r²SCAN+rVV10 predicts that the reaction Si-O + HBr → Si-Br + H-O of one molecule with one Si-O bond in amorphous SiO2 of ordinary density, built by bond switching (at one 1.61 Å bond picked as typical, with the attacked Si bonded to 4 O, and the leaving O to 2 Si at an angle of 146° to the bond, with the molecule beside it, before it reacts) (remark: the glass is a bond-switching model) has a d(Si–O) between the attacked and leaving atoms of 1.60 angstrom, a distance between the attacked Si and the Br of the molecule of 3.19 angstrom, a d(Br_molecule–H_transferred) of 1.42 angstrom and a distance d(O–H) between the leaving and transferred atoms of 4.03 angstrom.
r²SCAN+rVV10 gives the reaction Si-O + HCl → Si-Cl + H-O of one molecule with one Si-O bond in borosilicate glass with four B to 15 Si (modelled as Si30B8O72) (at one 1.62 Å bond picked as typical, with the attacked Si bonded to 4 O, and the leaving O to 2 Si at an angle of 151° to the bond, in the product) (remark: the glass is a bond-switching model) a d(Si–O) between the attacked and leaving atoms of 3.03 angstrom, a distance between the attacked Si and the Cl of the molecule of 2.03 angstrom, a d(Cl_molecule–H_transferred) of 2.58 angstrom and a distance d(O–H) between the leaving and transferred atoms of 0.97 angstrom.
r²SCAN+rVV10 predicts that the reaction Si-O + HBr → Si-Br + H-O of one molecule with one Si-O bond in MgSiO$_3$ glass (FS, typical bond of 1.61 Å, Si bonded to 4 O, leaving O to 1 Si and 2 Mg at 112° and 125° to it) (remark: a learned potential made the glass; other bonds change too; the molecule splits at another bond first) has a d(Si–O) between the attacked and leaving atoms of 4.45 angstrom, a distance between the attacked Si and the Br of the molecule of 2.20 angstrom, a d(Br_molecule–H_transferred) of 6.09 angstrom and a distance d(O–H) between the leaving and transferred atoms of 0.97 angstrom.
r²SCAN+rVV10 gives the reaction Si-O + HBr → Si-Br + H-O of one molecule with one Si-O bond in HfSiO$_4$ glass (single reactive Si–O bond (1.61 Å, chosen for low TS energy), attacked Si coordinated to 4 O, leaving O coordinated to 1 Si and 1 Hf, making 109° with the bond, in the post-reaction structure) (remark: a learned potential made the glass; other bonds change too; the attacked bond doesn't fully break) a d(Si–O) between the attacked and leaving atoms of 1.79 angstrom, a distance between the attacked Si and the Br of the molecule of 2.33 angstrom, a d(Br_molecule–H_transferred) of 3.20 angstrom and a distance d(O–H) between the leaving and transferred atoms of 0.98 angstrom.
r²SCAN+rVV10 gives the reaction Si-O + H2S → Si-SH + H-O of one molecule with one Si-O bond in porous organosilicate glass (SiCOH) with a CH3:Si ratio of 2:3 (Si$_{27}$C$_{18}$O$_{45}$H$_{54}$ model) (in the activated complex for reaction at Si in 4-fold O coordination, cleaving a typical 1.61 Å bond to O that links 2 Si at an angle of 149°) (remark: the glass is a bond-switching model) a d(Si–O) between the attacked and leaving atoms of 1.87 angstrom, a distance between the attacked Si and the S of the molecule of 2.57 angstrom, a d(S_molecule–H_transferred) of 1.72 angstrom and a distance d(O–H) between the leaving and transferred atoms of 1.10 angstrom.
r²SCAN+rVV10 predicts that the reaction Si-O + H2 → Si-H + H-O of one molecule with one Si-O bond in amorphous SiO_x network with stoichiometry x = 1.75 (represented by Si$_{40}$O$_{70}$) (after reaction at a typical 1.62 Å bond between the Si under attack (4 O neighbors) and the leaving O (2 Si neighbors, bond angle 125°)) (remark: the glass is a bond-switching model) has a d(Si–O) between the attacked and leaving atoms of 2.35 angstrom, a Si–H attack distance (target atom to the attacking atom of the molecule) of 1.45 angstrom, a distance of the transferred hydrogen from the incoming molecule's attacking hydrogen of 2.06 angstrom and a distance d(O–H) between the leaving and transferred atoms of 0.97 angstrom.
r²SCAN+rVV10 predicts that the reaction Si-O + H2S → Si-SH + H-O of one molecule with one Si-O bond in amorphous SiOCN with 11% H (modelled as Si40O40N18C10H14) (at one 1.61 Å bond picked as typical, with the attacked Si bonded to 2 O, 1 N and 1 C, and the leaving O to 2 Si at an angle of 152° to the bond, with the molecule beside it, before it reacts) (remark: the glass is a bond-switching model) has a d(Si–O) between the attacked and leaving atoms of 1.62 angstrom, a distance between the attacked Si and the S of the molecule of 3.49 angstrom, a d(S_molecule–H_transferred) of 1.33 angstrom and a distance d(O–H) between the leaving and transferred atoms of 3.10 angstrom.
r²SCAN+rVV10 predicts that the reaction Si-O + HCl → Si-Cl + H-O of one molecule with one Si-O bond in La$_2$Si$_2$O$_7$ glass (at one 1.63 Å bond picked for a low product, with the attacked Si bonded to 4 O, and the leaving O to 1 Si and 3 La at angles of 86°, 89° and 155° to the bond, in the product) (remark: a learned potential made the glass; other bonds change too; the molecule falls apart with no barrier) has a d(Si–O) between the attacked and leaving atoms of 3.53 angstrom, a distance between the attacked Si and the Cl of the molecule of 2.13 angstrom, a d(Cl_molecule–H_transferred) of 2.83 angstrom and a distance d(O–H) between the leaving and transferred atoms of 0.97 angstrom.